Simulation summary

Crystal, Space group, Theory, Result
(212) tetragonal IrZnGa₂ surface, "P4₂/mnm, No. 136", DFT (r2SCAN), surface energy 1.4 J/m2
Sr3CaAl2Ir2SbAsO6, P4mm, DFT (r2SCAN), density 7.06 g/cm³; energy above competing phases 81 meV/atom